First-principles data

crystal; space group; case; theory; work function φ [eV]
(110) CaPb surface; P4/mmm; film thickness 15.1 Å; r2SCAN+SOC; 2.89
(11-20) C2Nb4SnZn surface; P-6m2; film thickness 6.3 Å; r2SCAN meta-GGA; 3.73